First-principles data

| Formula | Space group | System | Method | Remark | Result | observed |
|---|---|---|---|---|---|---|
| Ti₅ScN₃ | No. 74 | (010) slab | r²SCAN | - | surface energy 1.92 J/m2 | - |
| Pt₁₀Co₈Mn₂B | No. 166 | - | r²SCAN | - | largest atomic moment 4.07 μB; magnetisation 1.09 T; size of the spin polarisation at Fermi level 42 %; lead of parallel spins over the best other order 19 meV per magnetic atom | - |
| AuTa₃₆Si₁₇C₁₈ | No. 187 | - | r²SCAN | - | density 12.42 g/cm³; energy above competing phases 108 meV/atom; cohesive energy 7.56 eV/atom; states at Fermi level 0.26 per eV per atom | - |
| NbZr₂Te₂ | No. 139 | nonmagnetic calculation | r2SCAN+rVV10 | - | energy of formation -0.76 eV/atom | - |
| NaNbN2 | R3 | - | r²SCAN | - | density 3.20 g/cm³; energy above competing phases 62 meV/atom; cohesive energy 5.21 eV/atom | - |
| LiAuSc6I12 | R-3 | (02-21) surface | r2SCAN+rVV10 | - | surface energy 0.32 J/m2 | - |
| Al₁₁Zn₁₀Cu₂Pd₂₄Ta | No. 164 | - | r²SCAN | - | density 9.36 g/cm³; energy above competing phases 31 meV/atom; states at Fermi level 0.38 per eV per atom | - |
| Hg₁₁Te₁₂ | No. 111 | - | a learned potential, on slabs that it relaxed and DFT didn't | - | mean surface energy of the equilibrium shape, from slabs that a learned potential relaxed and DFT didn't 0.19 J/m²; share of the equilibrium shape on its main form of face, from slabs that a learned potential relaxed and DFT didn't 53 %; flatness of the equilibrium shape, from slabs that a learned potential relaxed and DFT didn't 2.3; elongation of the equilibrium shape, from slabs that a learned potential relaxed and DFT didn't 1; sphericity of the equilibrium shape, from slabs that a learned potential relaxed and DFT didn't 0.81 | - |
| MgTlLiGeSe₄ | No. 82 | - | the study of doping limits (r2SCAN, against HSE06's band edges) | - | n-type doping limit below the conduction-band bottom 1.58 eV | - |
| Ra2S | P-3m1 | - | r2SCAN+D4 | - | bulk modulus 17 GPa | - |
| Hg₂V₉B₁₆ | No. 71 | - | r²SCAN | - | elongation of the equilibrium shape 1.01; flatness of the equilibrium shape 4.44; share of the equilibrium shape on its main form of face 68 %; mean surface energy of the equilibrium shape 1.05 J/m²; formation energy of a 5 nm particle -0.549 eV per atom; sphericity of the equilibrium shape 0.64 | - |
| Zn2GeSiAs4 | I-4 | - | r2SCAN+rVV10 | - | shear modulus 46 GPa; Young's modulus 115 GPa | - |
| Sc2Nb2C3 | R-3m | interstitial He | r²SCAN | - | binding energy of one added He atom -1.85 eV; volume that one added He atom takes up 5.4 Å³; change of the cell's net moment with one He atom added 0.00 μB | - |
| TiTe4 | P4/mcc | - | r2SCAN+rVV10 | - | net moment 0.00 μB/atom | - |
| GaP₂O₂N₃ | No. 55 | (010) slab | r²SCAN | - | surface energy 0.70 J/m2 | - |
| MgHfGe3O9 | R-3 | - | r2SCANh | - | computed band gap 5.87 eV | - |
| Nb₆In₅MgO₂₄ | No. 2 | - | r²SCAN | - | energy of formation -2.52 eV/atom | - |
| BaLa2Cu2O7 | I4/mmm | - | r²SCAN | - | shear modulus 79 GPa; Young's modulus 203 GPa | - |
| Sr4Bi2O | P21/c | - | r2SCAN+rVV10 | - | density 5.60 g/cm³; energy above competing phases 55 meV/atom; cohesive energy 3.92 eV/atom | - |
| Be₄PoTe₃ | No. 121 | - | r2SCAN+rVV10 | - | net moment 0.00 μB/atom | - |
| Bi₈W₅₂Zr₈K₄Cs | No. 123 | - | r2SCAN+rVV10 | the magnetic order is undecided | largest atomic moment 0.09 μB; magnetisation 0.00 T; size of the spin polarisation at Fermi level 1 % | - |
| CdPd₇Mg₂B₂ | No. 65 | - | r²SCAN | - | shear modulus 37 GPa; Young's modulus 102 GPa | - |
| CdNi₃Mg₈Sb₃Te₆ | No. 156 | - | r²SCAN | - | net moment 0.00 μB/atom | - |
| GaZn₃Mg₈Se₁₂ | No. 1 | (100) slab | r²SCAN | - | surface energy 0.43 J/m2 | - |
| ScCa₂Si₂ | No. 127 | - | r²SCAN | the magnetic order is undecided | net moment 0.00 μB/atom | - |
| AcWO4Cl | P21/c | - | DD-r2SCANH with spin-orbit coupling | - | excess of the least direct gap over the band gap by DD-r2SCANH 0.02 eV | - |
| cubic disodium molybdate | - | - | DD-r2SCANH with spin-orbit coupling | - | computed band gap 8.01 eV | optical gap = 4.57 eV (absorption edge from [F(R)hv]^2 plot, UV-Vis diffuse reflectance) |
| BaGeN₂ | No. 64 | (010) slab | r²SCAN | - | surface energy 0.58 J/m2 | - |
| HfZnMgS₄ | No. 91 | (102) slab | r2SCAN+rVV10 | - | surface energy 0.84 J/m2 | - |
| Cu2GaS3 | Cc | (010) surface | r²SCAN | on the CuGaS2 side of (010), nearest to Ga and S | barrier to splitting adsorbed H2O in r2SCAN 0.82 eV; transition-state energy for splitting H2O in r2SCAN -0.16 eV; energy of H2O's fragments side by side in r2SCAN -0.52 eV | - |
| Zn₃HgSi₂₁P₃ | No. 162 | - | r2SCAN+rVV10 | - | energy of formation -0.04 eV/atom | - |
| ordered Hf₀.₅Ti₀.₅Si₂ | No. 38 | - | r²SCAN | - | energy of formation -0.55 eV/atom | - |